r²SCAN run on NiAl (#221), free-standing (110) nanofilm (thickness 3.04 nm), 15 atomic layers thick, top surface covered by an ordered fluorine overlayer at 8.6 atoms nm⁻², T = 300 K, current ∥ [1-10] (remark: not checked against measurements) finished: ballistic conductance per width = 32.8 G₀/nm, ballistic conductance per cross-sectional area = 0.836 ×10¹⁵ S/m², ratio to the bulk's ballistic conductance per area = 0.814, ratio to the bulk's conductivity (at the same constant relaxation time) = 0.676, ratio to the clean film's ballistic conductance (along the same crystal direction) = 0.935
one-shot HSE06 on r2SCAN+rVV10 orbitals and geometries run on freestanding ZrO2 membrane with (011) faces and 8 cation layers, derived from the polar oIII polymorph (Pca2_1), polar axis c, with 1 × (O²⁻ added on the positive face and O²⁻ taken off on the negative face) per 38 Å² cell (remark: this method missed its lab check; it may have no barrier to the lower form; only metastable; the k-mesh can miss a band edge) finished: ionisation energy (from the bulk band edge, polarization's positive face) = 7.97 eV, ionisation energy (from the bulk band edge, polarization's negative face) = 6.54 eV